## MgScSe2 (P-3m1, #164), neutral selenium interstitial, 36-atom supercell, referenced to the pure elements
r2SCAN+D3(BJ) results
remark: doubtful: it includes the strain energy of another functional's geometry
formation energy: 1.15 eV

## Ag5Ge2O6 (P-31m), neutral Ag vacancy (10-fold site), 39-atom cell, from the pure elements
SG4 results
remark: doubtful: it includes the strain energy of another functional's geometry
formation energy: -0.21 eV

## Mo5TaW2 (I4/mmm, #139), neutral antisite tungsten on the tantalum sublattice, 32-atom supercell, referenced to the pure elements
r²SCAN results
formation energy: 0.55 eV

## GaNbZn2 (P4/mmm, #123), neutral antisite gallium on the niobium sublattice, 32-atom supercell, referenced to the pure elements
HSE results
remark: doubtful: it includes the strain energy of another functional's geometry
formation energy: 2.81 eV